Computed values

1. AlGeSe3 in P-31m: HSE06 calculated VBM–CBM gap 2.17 eV
2. CuAu-I Ga0.5Al0.5As: DD-r2SCANH with spin-orbit coupling calculated VBM–CBM gap 1.85 eV
3. Rb2CrO4 in Pnma: r2SCAN calculated VBM–CBM gap 3.42 eV
4. CsSmSiS4 in P2_12_12_1: HSE06 (remark: 4f levels left out) calculated VBM–CBM gap 3.86 eV
5. KNa2CuO2 in I4mm: HSE06 calculated VBM–CBM gap 3.33 eV
6. FeAl15Sb12As4 in R3m: HSE06 calculated VBM–CBM gap 0.90 eV
7. MoBe8Sn4Si3P16 in I-4: HSEsol calculated VBM–CBM gap 1.41 eV
8. MgZn3Se4 in I-42m, start: r²SCAN: GW (G0W0@r2SCAN) calculated VBM–CBM gap 3.20 eV